DFT results

PBEsol predicts that TiMoAl2 (Pmmm) has a mass density of 5.386 g cm⁻³, a mean nearest-neighbour distance of 2.700 angstrom, a cell parameter a of 2.724 angstrom, a lattice parameter b of 4.101 angstrom, a c of 5.460 angstrom and a mean bond length between the Mo site and its 12 nearest neighbours of 2.777 angstrom.

PBEsol gives Tl2TaNbO6 (P4/mmm) (+2% uniaxial strain along [110]) an energy relative to the unstrained structure of 3.824 meV per atom and a uniaxial stress (tension positive) of 4.856 GPa.

GFN1-xTB (tight binding) predicts that Al5P2As3 (R3m) has a volume of 21.5 Å³ per atom.

PBEsol gives a sheet of MoTe2 (+0.8% uniaxial strain in its plane, at right angles to a shortest lattice vector) an average electron effective mass of 0.55 m0.